Computed values

[HSE06 hybrid DFT] WTaFeMnSr2Ba2O12 (Cc): HSE06 mean altermagnetic band splitting = 0.156 eV
[r²SCAN+rVV10] Zr2Te5 (P63/mmc): volume per atom = 32.8 Å3/atom
[r²SCAN+rVV10] ScNi3 (Pm-3m): largest site-resolved magnetic moment = 0.30 Bohr magnetons, μ_0M_s = 0.15 T, magnitude of the spin polarisation P at the Fermi energy = 78 %, FM stabilisation energy against the most favourable competing order = 19.4 meV per magnetic atom
[r2SCAN meta-GGA] SrW2O7 (P21/c): ρ = 5.31 g/cm³, ΔE vs. competing phases = 92 meV/atom, E_coh = 6.33 eV per atom
[r2SCAN meta-GGA] SnSi6 (P-3m1): theoretical band gap = 0.00 eV
[r2SCAN meta-GGA] Fe3VScLu (R3m), (20-25) slab: surface energy = 2.02 J/m²
[r2SCAN meta-GGA] NiCsO2 (C2/m): bulk modulus B0 = 36 GPa
[r²SCAN+rVV10] CuCdSi3As5 (P1): formation energy per atom = -0.12 eV per atom
[HSE06 hybrid DFT] vanadium(III) oxyfluoride (VOF) (P1): volume per atom = 10.8 Å3/atom
[r2SCAN meta-GGA] MgNb (Pm-3m) (remark: the magnetic order is undecided): largest site-resolved magnetic moment = 0.61 Bohr magnetons, μ_0M_s = 0.00 T, magnitude of the spin polarisation P at the Fermi energy = 0.00 %, FM stabilisation energy against the most favourable competing order = -2 meV per magnetic atom
[r2SCAN meta-GGA] USmNaO5 (P21/c) (remark: 4f levels left out): theoretical Eg (direct) = 2.46 eV
[HSE06 hybrid DFT] FeCuLa2O6 (P21/c): net magnetic moment μ = 0.30 μ_B/atom
[r2SCAN meta-GGA] Ni5Sc3La2 (Pmmn): ρ = 6.22 g/cm³, ΔE vs. competing phases = 66 meV/atom, E_coh = 4.65 eV per atom, density of states at the Fermi level = 0.79 per eV per atom
[r²SCAN+rVV10] GaGe3Sb (Imma): theoretical band gap = 0.00 eV
[r²SCANh] PtLi2S3 (C2/m): formation energy per atom = -0.96 eV per atom
[r2SCAN meta-GGA] YZnGaO4 (P2/m): ρ = 5.57 g/cm³, ΔE vs. competing phases = 48 meV/atom, E_coh = 5.41 eV per atom